When an In atom (bonded to 6 O; 3.65 Å from the defect) at an O vacancy (charge 0; the missing O was bonded to 2 In and 1 Ga; nearest metals Ga at 1.7 Å, In at 1.9 Å, In at 2.7 Å, In at 3.5 Å and In at 3.6 Å) in amorphous InGaZnO4 is calculated with LAK on r2SCAN geometries (remark: such values missed their lab check, which had only other elements; a learned potential made the glass), the ¹¹⁵In NQCC (C_Q) is 137 MHz.